Calculated properties

We ran GGA-PBEsol on orthorhombic SnPb₂TeO₄Br₂ (space group Amm2, No. 38) (remark: doubtful: the cell and its end members may not have kept one structure) and found that its ΔE_mix vs. Amm2 Pb₃TeO₄Br₂ and Amm2 Sn₃TeO₄Br₂ is -21.42 meV per atom.